Computed values

According to r²SCAN with HSE06 band edges, a substitutional chlorine impurity at the oxygen site (Cl_O) in Ba5V3O12F apatite (site 12i at 0.09 0.35 0.58, in the growth that favours it most) (remark: further charges may be stable) has a formation energy in the +1 charge state with the Fermi level at the valence band maximum of -1.76 eV.
At the r²SCAN with HSE06 band edges level, a missing oxygen atom (Va_O) in strontium metavanadate (space group #12) (site 4i at 0.02 0 0.68, in the growth that favours it most) (remark: further charges may be stable; The perfect crystal gains by a distortion that a defect or a carrier set off in another calculation, so it is probably unstable at 0 K, and these numbers are for the undistorted form) shows a formation energy in the 0 charge state with the Fermi level at the valence band maximum of 1.22 eV.